DFT-PBE predicts that Ta3NbCo8 in R3m (-1.5% biaxial strain in the (0001) plane) has an electronic density of states near the Fermi level (within about 0.4 eV) of 1.453 states/eV per atom, a spin polarization near the Fermi level of -9.33 %, a highest spin moment of any atom of 0.327 Bohr magnetons and a mean in-plane stress σ_∥ (positive = tensile) of -7.493 GPa.
DFT-PBEsol predicts that tetragonal CoMnPt in I4mm, no. 107 ((100)-plane biaxial strain: +1.5%, cell clamped out of plane) has an electronic density of states near the Fermi level (within about 0.4 eV) of 1.193 states/eV per atom, a highest spin moment of any atom of 3.017 Bohr magnetons and a mean in-plane stress σ_∥ (positive = tensile) of 5.147 GPa.